DFT results

Crystal & Space group & Case & Method & Result & measured \\
\hline
O4ScY & Cm & (010) biaxial strain, ε = +2% & HSE06+BSE & lowest direct exciton binding energy 1.212 eV; first bright exciton energy E_X 4.195 eV; refractive index at λ = 589 nm from the Bethe–Salpeter equation 2.106 & - \\
Ag2AlF6K & Fm-3m & - & DFT-PBEsol & CBM effective mass 0.49 m_e & - \\
AgGeSb & F-43m & - & DFT (LDA) & mean density of states in a window of roughly ±0.2 eV centred on E_F 0.243 states/eV per atom; mean Fermi speed 6.410 10⁵ m/s & - \\
As2Se3 & P-3m1 & - & HSE06+D3 & theoretical E_g (direct) 1.038 eV & As2Se3 (phase not stated): smallest direct gap 2.2 eV (single crystal, optical absorption and photoconduction) \\
Ca2Al2Se5 & Ima2 & - & DFT (r2SCAN) & V/N 25 Å³/atom & - \\
SrZn2O3 & Immm & - & rigid-ion Morse (force field) & frequency of the lowest Γ-point optical mode (negative values denote imaginary frequencies) 99.02 1/cm & - \\
As3ScSe6 & R3m & - & GW (G₀W₀@PBEsol) & theoretical E_g (direct) 0.959 eV & - \\
AlGa2N2P & Cm & - & HISS+SOC & theoretical E_g (direct) 1.412 eV & - \\
LuScV2O8 & I-4m2 & - & HISS & θ_D^el 494.7 K & - \\
AgCuFr2S4Ti & C222 & - & DFT-PBEsol & V/N 26 Å³/atom & - \\
BaLaNa2 & P4/mmm & - & DFT-PBEsol & theoretical energy gap 0.0 eV & - \\
B3NP2 & Imm2 & - & DFT (LDA) & V/N 9 Å³/atom & - \\